Computed values

DFT-PBEsol gives the (101) surface of PtAu in P4/mmm (6.4 Å film) a nearest-neighbor distance averaged over all atoms of 2.691 Å, a separation of the film's two opposite outermost atomic planes of 5.407 Å and a closest atom–atom distance of 2.555 Å.
r2SCAN+D3(BJ) gives a free-standing 2D crystal of NbTaPdS$_6$ in Cm, monoclinic (layer count 1) a nearest-neighbor distance averaged over all atoms of 2.400 Å, an out-of-plane distance between the outermost atoms of 3.632 Å, an a-axis length of 3.276 Å and a length of lattice vector b of 18.19 Å.
DFT-r2SCAN gives the (11$\bar{2}$0) surface plane of Ag (silver) in R$\bar{3}$m, rhombohedral (5.7 Å slab) a nearest-neighbor distance averaged over all atoms of 2.810 Å, a separation of the film's two opposite outermost atomic planes of 4.148 Å and a closest atom–atom distance of 2.804 Å.
DFT-PBEsol gives the (11-20) surface of TiO2 in P6222 (9.5 Å film) a nearest-neighbor distance averaged over all atoms of 1.818 Å, a separation of the film's two opposite outermost atomic planes of 6.937 Å and a closest atom–atom distance of 1.801 Å.
DFT-PBE gives the (100) surface of theta-Al2O3 in C2/m (17.4 Å film) a nearest-neighbor distance averaged over all atoms of 1.800 Å, a separation of the film's two opposite outermost atomic planes of 15.50 Å and a closest atom–atom distance of 1.760 Å.
DFT-PBE gives the (110) surface plane of NiCoFe$_2$ in P4/mmm, tetragonal (4.1 Å slab) a nearest-neighbor distance averaged over all atoms of 2.376 Å, a separation of the film's two opposite outermost atomic planes of 2.200 Å and a closest atom–atom distance of 2.367 Å.
PBE+D3(BJ) gives a free-standing 2D crystal of MoW$_2$S$_4$Se$_2$ in Cm, monoclinic (layer count 1) a nearest-neighbor distance averaged over all atoms of 2.432 Å, an out-of-plane distance between the outermost atoms of 3.493 Å, an a-axis length of 3.198 Å and a length of lattice vector b of 16.59 Å.
DFT-r2SCAN predicts that a free-standing 2D crystal of Sn$_2$GeTe$_6$ has a nearest-neighbor distance averaged over all atoms of 2.884 Å, an out-of-plane distance between the outermost atoms of 3.564 Å, an a-axis length of 4.007 Å, a length of lattice vector b of 21.03 Å and a mean bond length at the Te site for 3-fold coordination of 2.907 Å.
DFT-PBEsol gives the (010) surface plane of InLiF$_4$ in Pbcn, orthorhombic (17.6 Å slab) a nearest-neighbor distance averaged over all atoms of 1.973 Å, a separation of the film's two opposite outermost atomic planes of 16.38 Å and a closest atom–atom distance of 1.883 Å.
DFT-PBEsol predicts that the (001) surface plane of TiGeO$_4$ in I4$_1$/a, tetragonal (5.1 Å slab) has a nearest-neighbor distance averaged over all atoms of 1.814 Å, a separation of the film's two opposite outermost atomic planes of 4.224 Å and a closest atom–atom distance of 1.781 Å.
r2SCAN+D3(BJ) gives a sheet of YCl3 in C2/m (1 layer) a nearest-neighbor distance averaged over all atoms of 2.643 Å, an out-of-plane distance between the outermost atoms of 2.966 Å and an a-axis length of 6.846 Å.
DFT-PBEsol gives the (11$\bar{2}$0) surface plane of Zn$_2$HgMgS$_4$ in P3m1, trigonal (9.8 Å slab) a nearest-neighbor distance averaged over all atoms of 2.344 Å, a separation of the film's two opposite outermost atomic planes of 8.742 Å and a closest atom–atom distance of 2.231 Å.